First-principles data

MoCr4Al [F-43m] / r2SCAN meta-GGA / ΔE_f: 0.13 eV/atom
Hf2Ti4Au3C3 [C2/c] / r2SCAN meta-GGA / ΔE_f: -0.77 eV/atom